When hole carriers in NaBaBO₃ in C2/m is calculated with r²SCAN + spin-orbit coupling (remark: The holes are so heavy that they may hop rather than move in bands, which the calculation assumes), the Seebeck coefficient S at T = 600 K and doping concentration 1e+18 cm⁻³ is 804 μV K⁻¹, the Seebeck coefficient S at T = 600 K and doping concentration 1e+19 cm⁻³ is 606 μV K⁻¹, the Seebeck coefficient S at T = 600 K and doping concentration 1e+20 cm⁻³ is 408 μV K⁻¹ and the Seebeck coefficient S at T = 600 K and doping concentration 1e+21 cm⁻³ is 215 μV K⁻¹.

We ran HSE06 + spin-orbit coupling on hole carriers in BCBF in Cm and found that its Seebeck coefficient S at T = 600 K and doping concentration 1e+18 cm⁻³ is 717 μV K⁻¹, its Seebeck coefficient S at T = 600 K and doping concentration 1e+19 cm⁻³ is 519 μV K⁻¹, its Seebeck coefficient S at T = 600 K and doping concentration 1e+20 cm⁻³ is 320 μV K⁻¹ and its Seebeck coefficient S at T = 600 K and doping concentration 1e+21 cm⁻³ is 116 μV K⁻¹.

We ran r²SCAN + spin-orbit coupling on hole carriers in rubidium lithium molybdate in Cc (remark: The holes are so heavy that they may hop rather than move in bands, which the calculation assumes) and found that its Seebeck coefficient S at T = 600 K and doping concentration 1e+18 cm⁻³ is 831 μV K⁻¹, its Seebeck coefficient S at T = 600 K and doping concentration 1e+19 cm⁻³ is 633 μV K⁻¹, its Seebeck coefficient S at T = 600 K and doping concentration 1e+20 cm⁻³ is 435 μV K⁻¹ and its Seebeck coefficient S at T = 600 K and doping concentration 1e+21 cm⁻³ is 238 μV K⁻¹.

We ran r²SCAN + spin-orbit coupling on n-type carriers in dithallium tritelluride in C2/c (remark: The undoped crystal's own electrons and holes change the coefficient by 10 μV/K or more up to 10¹⁸ per cm³ at 600 K and up to 10¹⁹ at 900 K, and the second set's often at heavier doping and lower temperature too. Those values hang on the gap, and on giving electrons and holes the same relaxation time. r2SCAN usually makes a gap too narrow. HSE06 gives these bands a gap of 0.68 eV) and found that its Seebeck coefficient S at T = 600 K and doping concentration 1e+18 cm⁻³ is -462 μV K⁻¹, its Seebeck coefficient S at T = 600 K and doping concentration 1e+19 cm⁻³ is -326 μV K⁻¹, its Seebeck coefficient S at T = 600 K and doping concentration 1e+20 cm⁻³ is -171 μV K⁻¹ and its Seebeck coefficient S at T = 600 K and doping concentration 1e+21 cm⁻³ is -60 μV K⁻¹.

We ran r²SCAN + spin-orbit coupling on hole carriers in Ba₃MoO₆ in C2/m and found that its Seebeck coefficient S at T = 600 K and doping concentration 1e+18 cm⁻³ is 696 μV K⁻¹, its Seebeck coefficient S at T = 600 K and doping concentration 1e+19 cm⁻³ is 498 μV K⁻¹, its Seebeck coefficient S at T = 600 K and doping concentration 1e+20 cm⁻³ is 305 μV K⁻¹ and its Seebeck coefficient S at T = 600 K and doping concentration 1e+21 cm⁻³ is 146 μV K⁻¹.

When n-type carriers in BaZn(CO₃)₂ in R-3 is calculated with HSE06 + spin-orbit coupling, the Seebeck coefficient S at T = 600 K and doping concentration 1e+18 cm⁻³ is -557 μV K⁻¹, the Seebeck coefficient S at T = 600 K and doping concentration 1e+19 cm⁻³ is -360 μV K⁻¹, the Seebeck coefficient S at T = 600 K and doping concentration 1e+20 cm⁻³ is -174 μV K⁻¹ and the Seebeck coefficient S at T = 600 K and doping concentration 1e+21 cm⁻³ is -52 μV K⁻¹.

When holes in ZrNiH3 in Cmcm is calculated with r²SCAN + spin-orbit coupling (remark: The undoped crystal's own electrons and holes change the coefficient by 10 μV/K or more up to 10²¹ per cm³ at 300 K, up to 10²¹ at 600 K and up to 10²¹ at 900 K, and the second set's often at heavier doping and lower temperature too. Those values hang on the overlap, and on giving electrons and holes the same relaxation time. r2SCAN can close a real gap), the Seebeck coefficient S at T = 600 K and doping concentration 1e+18 cm⁻³ is 2 μV K⁻¹, the Seebeck coefficient S at T = 600 K and doping concentration 1e+19 cm⁻³ is 2 μV K⁻¹, the Seebeck coefficient S at T = 600 K and doping concentration 1e+20 cm⁻³ is 2 μV K⁻¹ and the Seebeck coefficient S at T = 600 K and doping concentration 1e+21 cm⁻³ is 3 μV K⁻¹.

We ran HSE06 + spin-orbit coupling on n-type carriers in TlBS₂ in R-3m and found that its Seebeck coefficient S at T = 600 K and doping concentration 1e+18 cm⁻³ is -641 μV K⁻¹, its Seebeck coefficient S at T = 600 K and doping concentration 1e+19 cm⁻³ is -443 μV K⁻¹, its Seebeck coefficient S at T = 600 K and doping concentration 1e+20 cm⁻³ is -244 μV K⁻¹ and its Seebeck coefficient S at T = 600 K and doping concentration 1e+21 cm⁻³ is -44 μV K⁻¹.

When hole carriers in DyCuSn in P6₃mc is calculated with r²SCAN + spin-orbit coupling (remark: The undoped crystal's own electrons and holes change the coefficient by 10 μV/K or more up to 10²⁰ per cm³ at 300 K, up to 10²⁰ at 600 K and up to 10²¹ at 900 K, and the second set's often at heavier doping and lower temperature too. Those values, of which some even have their sign reversed, hang on the overlap, and on giving electrons and holes the same relaxation time. r2SCAN can close a real gap. In the DFT code and without spin-orbit coupling, HSE06 gives these bands no gap), the Seebeck coefficient S at T = 600 K and doping concentration 1e+18 cm⁻³ is -24 μV K⁻¹, the Seebeck coefficient S at T = 600 K and doping concentration 1e+19 cm⁻³ is -24 μV K⁻¹, the Seebeck coefficient S at T = 600 K and doping concentration 1e+20 cm⁻³ is -23 μV K⁻¹ and the Seebeck coefficient S at T = 600 K and doping concentration 1e+21 cm⁻³ is 7 μV K⁻¹.

We ran r²SCAN + spin-orbit coupling on n-type carriers in wurtzite indium phosphide and found that its Seebeck coefficient S at T = 600 K and doping concentration 1e+18 cm⁻³ is -282 μV K⁻¹, its Seebeck coefficient S at T = 600 K and doping concentration 1e+19 cm⁻³ is -119 μV K⁻¹ and its Seebeck coefficient S at T = 600 K and doping concentration 1e+20 cm⁻³ is -73 μV K⁻¹.

When hole carriers in AgCuGa₂O₄ in P-6m2 is calculated with HSE06 + spin-orbit coupling, the Seebeck coefficient S at T = 600 K and doping concentration 1e+18 cm⁻³ is 804 μV K⁻¹, the Seebeck coefficient S at T = 600 K and doping concentration 1e+19 cm⁻³ is 606 μV K⁻¹, the Seebeck coefficient S at T = 600 K and doping concentration 1e+20 cm⁻³ is 408 μV K⁻¹ and the Seebeck coefficient S at T = 600 K and doping concentration 1e+21 cm⁻³ is 208 μV K⁻¹.

When hole carriers in CuGaCOCl₄ in P-1 is calculated with HSE06 + spin-orbit coupling (remark: The holes are so heavy that they may hop rather than move in bands, which the calculation assumes), the Seebeck coefficient S at T = 600 K and doping concentration 1e+18 cm⁻³ is 800 μV K⁻¹, the Seebeck coefficient S at T = 600 K and doping concentration 1e+19 cm⁻³ is 602 μV K⁻¹, the Seebeck coefficient S at T = 600 K and doping concentration 1e+20 cm⁻³ is 403 μV K⁻¹ and the Seebeck coefficient S at T = 600 K and doping concentration 1e+21 cm⁻³ is 203 μV K⁻¹.

We ran HSE06 + spin-orbit coupling on n-type carriers in BaAu₂SnS₄ in I222 and found that its Seebeck coefficient S at T = 600 K and doping concentration 1e+18 cm⁻³ is -468 μV K⁻¹, its Seebeck coefficient S at T = 600 K and doping concentration 1e+19 cm⁻³ is -274 μV K⁻¹, its Seebeck coefficient S at T = 600 K and doping concentration 1e+20 cm⁻³ is -109 μV K⁻¹ and its Seebeck coefficient S at T = 600 K and doping concentration 1e+21 cm⁻³ is -59 μV K⁻¹.

We ran HSE06 + spin-orbit coupling on electrons in KNbO3 in Amm2 and found that its Seebeck coefficient S at T = 600 K and doping concentration 1e+18 cm⁻³ is -551 μV K⁻¹, its Seebeck coefficient S at T = 600 K and doping concentration 1e+19 cm⁻³ is -356 μV K⁻¹, its Seebeck coefficient S at T = 600 K and doping concentration 1e+20 cm⁻³ is -191 μV K⁻¹ and its Seebeck coefficient S at T = 600 K and doping concentration 1e+21 cm⁻³ is -107 μV K⁻¹.

When hole carriers in Ba₂GeO₂S₂ in P2₁/m is calculated with r²SCAN + spin-orbit coupling, the Seebeck coefficient S at T = 600 K and doping concentration 1e+18 cm⁻³ is 688 μV K⁻¹, the Seebeck coefficient S at T = 600 K and doping concentration 1e+19 cm⁻³ is 490 μV K⁻¹, the Seebeck coefficient S at T = 600 K and doping concentration 1e+20 cm⁻³ is 291 μV K⁻¹ and the Seebeck coefficient S at T = 600 K and doping concentration 1e+21 cm⁻³ is 95 μV K⁻¹.

When n-type carriers in FeSi-type cobalt monosilicide is calculated with HSE06 + spin-orbit coupling, the Seebeck coefficient S at T = 600 K and doping concentration 1e+18 cm⁻³ is -19 μV K⁻¹, the Seebeck coefficient S at T = 600 K and doping concentration 1e+19 cm⁻³ is -21 μV K⁻¹, the Seebeck coefficient S at T = 600 K and doping concentration 1e+20 cm⁻³ is -39 μV K⁻¹ and the Seebeck coefficient S at T = 600 K and doping concentration 1e+21 cm⁻³ is -66 μV K⁻¹.